With r2SCAN, we obtain for KAlW2O8 in P-3m1 a mean Bader charge on potassium atoms of 0.89 e, a mean Bader charge on aluminum atoms of 2.62 e, a mean Bader charge on tungsten atoms of 2.99 e and a mean Bader charge on oxygen atoms of -1.19 e. With r2SCAN, we obtain for Cu3ScSe3 in R-3 a splitting of the top two valence bands of 0.00 eV. Calculations on C16H6O8Zn2 in C2/c with r2SCAN+rVV10 yield a ΔH_f of -0.54 eV per atom. With r2SCAN, we obtain for Sr2AgGe2Si in Fmmm a second-order elastic constant C11 of 146 GPa, a second-order elastic constant C12 of 20.0 GPa, a second-order elastic constant C13 of 39.8 GPa, a second-order elastic constant C22 of 85.6 GPa, a second-order elastic constant C23 of 19.0 GPa and a second-order elastic constant C33 of 146 GPa. With r2SCAN, we obtain for V3PtB4 in Pmmm a cell volume per atom of 9.4 Å³/atom. Calculations on LaZnSi2 in I41/amd with r2SCAN yield a mean Bader charge on lanthanum atoms of 1.41 e, a mean Bader charge on zinc atoms of 0.05 e and a mean Bader charge on silicon atoms of -0.73 e. Calculations on AmS2I2 in P-1 with r2SCAN+rVV10 yield a mean Am Bader volume of 19.9 Å³, a mean S Bader volume of 27.3 Å³ and a mean I Bader volume of 46.0 Å³. Calculations on rock-salt TlI with r2SCAN shifted to the HSE06 gap + SOC yield a linear absorption coefficient (direct transitions, 589 nm) of 0.00 per μm and a maximum theoretical PV efficiency for a 0.5-micrometer-thick absorber (direct absorption only) of 17.3 %.